First-principles data

In the lab, CaO (Fm-3m) shows a smallest direct gap of 6.88 eV (NaCl structure, 2 K, at X). rock-salt CaO (space group Fm-3m) was studied in GW (G0W0@PBE), where its computed minimum direct energy gap equals 6.323 eV.
When LaCl3 (hexagonal, P63/m) is measured, the band gap is 7.0 eV (single crystal, Ce-doped). LaCl₃ (space group P6₃/m) (lattice fixed to that of LaBr₃) was studied in HSE06@PBE, where its computed minimum direct energy gap equals 6.031 eV.
When unstrained ScN (rock-salt, Fm-3m) is measured, the smallest direct gap is 2.1 eV. Within LAK, rock-salt ScN (space group Fm3̄m) ((001) plane strained biaxially by +2.4%) is found to have a computed minimum direct energy gap of 1.555 eV.
Ge₂Sc₂Te₅ (space group P3̄m1) (uniaxially strained by +3% along [11̄00]) was studied in HSEsol, where its computed minimum direct energy gap equals 0.964 eV.